Calculated properties

Task: estimate the r2SCAN+rVV10 result for the RuAs2(010)/CaCrO4(110) interface.
Answer: ideal work of separation (W_sep) 1.02 J/m², minimum atom–atom distance between film and substrate 2.25 angstrom and potential step due to the interface dipole -0.02 eV

Task: estimate the r2SCAN+rVV10 result for the CoAl2O4(110)/GaAs(110) interface.
Answer: ideal work of separation (W_sep) 1.24 J/m², minimum atom–atom distance between film and substrate 1.92 angstrom and potential step due to the interface dipole -0.17 eV

Q: What does r2SCAN+rVV10 give for the Ba3TiS5(001)/SrHfO3(010) interface?
A: The ideal work of separation (W_sep) is 0.95 J/m², the minimum atom–atom distance between film and substrate is 2.43 angstrom and the potential step due to the interface dipole is 1.61 eV.

Q: What does r2SCAN+rVV10 give for the NbC(100)/GeSb2Te4(0001) interface (remark: this method failed a lab check: work of separation)?
A: The ideal work of separation (W_sep) is 0.61 J/m².